Simulation summary

CaMgSi₂As₄ in I-4, no. 82 / r2SCAN / electronic contribution to the dielectric constant from r2SCAN 9.37